Calculated properties

Task: estimate the rev-vdW-DF2 on r2SCAN+rVV10 geometries result for one Ne atom in amorphous La₂Si₂O₇ network (site of lowest insertion energy in one supercell, nearest atom of the unperturbed glass 2.68 Å from its center, tightest contact Ne–O 2.73 Å) (remark: not checked against measurements; a learned potential made the glass).
Answer: ΔE_sol (free gas → dissolved state, negative if exothermic) 0.00 eV

Q: What does HSE06 on r2SCAN geometries give for an Co atom inserted into amorphous Na₂Si₂O₅ (q = -1, E_F = E_g/2 above the VBM, average of the lowest-energy sites of all cells) (remark: not checked against measurements; a learned potential made the glass)?
A: The solution energy relative to a free Co atom is 0.75 eV.

Task: estimate the r2SCAN+rVV10 on rescaled r2SCAN geometries result for interstitial P in TiN in Fm-3m (most stable site, P takes a site of N and pushes that atom out, P next to 6 Ti and 2 N, host N displaced off the lattice sites, P taken from P2 gas) (remark: not checked against measurements; the small cell strains the interstitial, raising its energy).
Answer: dissolution energy neglecting zero-point vibrations 7.38 eV and heat of solution with the ZPE correction calculated in r2SCAN 7.44 eV

Q: What does optB86b-vdW on r2SCAN geometries give for Ptᵢ in trinickel silicide in Pm-3m, #221 (remark: not checked against measurements; it pushes an atom of Ni off its site)?
A: The solution energy of Pt relative to bulk Pt is 3.31 eV.